First-principles data

With LAK on r2SCAN geometries, we obtain for a Zn atom (neighbours O at 1.84, 1.90 and 1.93 Å; H at 1.74 Å; nearest metal Ga at 2.91 Å; 1.74 Å from the defect) at interstitial H (charge 0; as H on metal; nearest metals Zn at 1.7 Å, In at 2.6 Å, In at 2.8 Å, In at 3.0 Å and Ga at 3.2 Å) in low-density amorphous InGaZnO4 (4.75 g/cm³) (remark: a learned potential made the glass; the structure isn't a minimum in HSE06; this form is never the stable one in HSE06) a s-orbital spin population in the atom's PAW sphere of -0.014 electrons, an on-site p spin magnetisation within the PAW radius of 0.019 electrons and a d-orbital spin population in the atom's PAW sphere of 0.082 electrons.